{"formula": "intermetallic TaNi5", "sg": "F-43m", "case": "neutral Ni vacancy defect (16-fold site), 24-atom supercell, Ni-rich conditions", "xc": "DFT (r2SCAN)", "formation energy [eV]": 1.96}
{"formula": "intermetallic TaPd9Ga2", "sg": "P4/mmm", "case": "neutral Pd vacancy defect (site 4 of 4), supercell size: 48 atoms, reference: pure elements", "xc": "rev-vdW-DF2", "remark": "doubtful: it includes the strain energy of another functional's geometry", "formation energy [eV]": 1.73}
{"formula": "Mg2ZrPt3", "sg": "P4/mmm", "case": "neutral Pt vacancy (next to 8 Mg and 4 Pt), 24-atom cell", "xc": "MS-B86bl", "density of states within about 0.4 eV of the Fermi level [states/eV per atom]": 0.505}
{"formula": "Ba2PN3", "sg": "P-1", "case": "Pb substituting for Ba (11-fold site), 1 in 12", "xc": "vdW-DF-cx", "remark": "doubtful: it includes the strain energy of another functional's geometry", "substitution energy [eV]": 2.92}
{"formula": "intermetallic Fe6Pt2PdNi", "sg": "P4mm", "xc": "DFT (PBEsol)", "net magnetic moment [μB/atom]": 1.79}
{"formula": "(101)-oriented Rb2TeO2F4 surface", "sg": "I4/m", "case": "film thickness 5.1 Å", "xc": "DFT (PBEsol)", "electron affinity [eV]": 2.85}
{"formula": "TiRuSi", "sg": "Pnma", "case": "Al substituting for Si, 1 in 8", "xc": "DFT (r2SCAN)", "density of states within about 0.4 eV of the Fermi level [states/eV per atom]": 0.460}
{"formula": "(010)-oriented Sc6GeSe2S3 surface", "sg": "C2/m", "case": "film thickness 5.6 Å", "xc": "hybrid DFT (HSE06)", "remark": "doubtful: it includes the strain energy of another functional's geometry", "surface energy [J/m2]": 0.90}
{"formula": "RbCaBrI2", "sg": "P2_1/m", "xc": "HISS", "calculated widest gap near the Fermi level [eV]": 5.342, "calculated gap between filled and empty levels [eV]": 5.342}
{"formula": "(010)-oriented Sc2BiSbO8 surface", "sg": "Cmmm", "case": "film thickness 10.4 Å", "xc": "DFT (r2SCAN)", "electron affinity [eV]": 6.58}
{"formula": "intermetallic MgNbCo2", "case": "(110) film, ca. 9 Å thick, outermost cobalt exchanged for nickel", "xc": "DFT (PBEsol)", "work function [eV]": 4.17}
{"formula": "SrCoSeO6", "sg": "P312", "case": "(11-20) surface, 4.9 Å film", "xc": "DFT (r2SCAN)", "calculated band gap [eV]": 1.39}
{"formula": "hexagonal Li3Sb", "sg": "P63/mmc", "case": "Hg substituting for Li (9-fold site), 4.17% Hg", "xc": "DFT (r2SCAN)", "remark": "doubtful: the moment doesn't fit the electron count, so bands are partly filled on this k-mesh", "net spin moment of the cell [μB]": 0.630, "largest spin moment on one atom [μB]": 0.085}
{"formula": "Mg5Y", "sg": "R32", "case": "neutral Mg vacancy (next to 9 Mg and 3 Y), 24-atom cell", "xc": "MGGAC", "density of states within about 0.4 eV of the Fermi level [states/eV per atom]": 0.565}
{"formula": "intermetallic TaNbSn", "sg": "I4mm", "xc": "DFT (PBEsol)", "elastic Debye temperature [K]": 344.7}
{"formula": "CdZn4SeTe4", "sg": "R3m", "xc": "TM", "remark": "doubtful: it includes the strain energy of another functional's geometry", "formation energy [eV/atom]": -0.36}
{"formula": "BaOsF6", "sg": "R-3m", "case": "Ca substituting for Ba, 1 in 4", "xc": "HSE12", "calculated gap between filled and empty levels [eV]": 2.818, "net spin moment of the cell [μB]": 8, "largest spin moment on one atom [μB]": 1.266}
{"formula": "NiCu5", "sg": "P-3m1", "case": "(11-20) surface, 6.3 Å film", "xc": "MACE-MPA-0 (machine-learned potential)", "surface energy [J/m2]": 1.68}
{"formula": "(010)-oriented CoPTe surface", "sg": "Pca2_1", "case": "film thickness 11.6 Å", "xc": "LAK", "remark": "doubtful: it includes the strain energy of another functional's geometry", "surface energy [J/m2]": 0.39}
{"formula": "Ga6Se5S", "sg": "P3m1", "xc": "HSE06+D3(BJ)", "calculated widest gap near the Fermi level [eV]": 1.761, "calculated gap between filled and empty levels [eV]": 1.761}
{"formula": "CaZn2Sn2", "sg": "P4/nmm", "case": "neutral Sn-on-Ca antisite, 30-atom cell", "xc": "DFT (r2SCAN)", "mean outward shift of the defect site's first shell of neighbours [Å]": 0.008, "largest shift of a host atom [Å]": 0.047}
{"formula": "intermetallic Sc2AuAg3", "sg": "P4mm", "case": "Cd substitutional on Ag (next to 5 Ag and 5 Sc), 1 in every 12 substituted", "xc": "hybrid DFT (HSE06)", "density of states within about 0.4 eV of the Fermi level [states/eV per atom]": 0.293}
{"formula": "(001)-oriented intermetallic Y6Ru5Ag surface", "sg": "Immm", "case": "film thickness 14.3 Å", "xc": "DFT (r2SCAN)", "density of states within about 0.2 eV of the Fermi level [states/eV per atom]": 0.724}
{"formula": "Ti5Si", "sg": "Cmmm", "xc": "hybrid DFT (HSE06)", "calculated band gap [eV]": 0.00}